First-principles data

MgRhPdSb (magnesium rhodium palladium antimonide) (space group F-43m), no spin
functional: r2SCAN meta-GGA
shear modulus μ: 32 GPa
elastic modulus: 88 GPa

CaBe2Ge2 (calcium beryllium germanide) (space group P4/nmm)
functional: DFT (PBE)
shear modulus μ: 52 GPa
elastic modulus: 126 GPa

α-KHF2 (space group I4/mcm)
functional: r2SCAN+rVV10
shear modulus μ: 17 GPa
elastic modulus: 44 GPa

LiSi2BO6 (space group I-42d)
functional: DFT (PBE)
shear modulus μ: 51.4 GPa
elastic modulus: 123 GPa

KRuIrSb2 (potassium ruthenium iridium antimonide) (space group P4/nmm)
functional: r2SCAN meta-GGA
shear modulus μ: 21 GPa
elastic modulus: 54 GPa

Li2SnO3 (lithium tin oxide) (space group C2/c)
functional: r2SCAN meta-GGA
shear modulus μ: 76 GPa
elastic modulus: 187 GPa

Sc(OH)F2 (space group Pmc21)
functional: r2SCAN meta-GGA
shear modulus μ: 41 GPa
elastic modulus: 106 GPa

ScRhAs (space group Pnma)
functional: r2SCAN meta-GGA
shear modulus μ: 70 GPa
elastic modulus: 183 GPa